DFT results

When P on Si's site next to P on Si's site in β-Si3N4 [P63/m] (charge -1, spin 1/2, about C1 symmetry) is calculated with DD-PBE0 on HSE06 geometries (remark: this charge is never the stable one), the net spin on all the N atoms is 0.32 electrons, the net spin on all the P atoms is 0.58 electrons and the net spin on all the Si atoms is 0.11 electrons.